Simulation summary

formula & symmetry & system & method & (0/+) thermodynamic transition level above the valence band edge [eV] & donor ionization energy (0/+) [eV] & acceptor ionization energy (-/0) [eV] & (-/0) thermodynamic transition level below the conduction band edge [eV] \\
\hline
Au2 O4 Sr1 & I4$_1$/a & Cl-on-O substitution (Cl$_{\mathrm{O}}$) & DD-RSH-CAM & 3.11 & 1.10 & 3.17 & 1.04 \\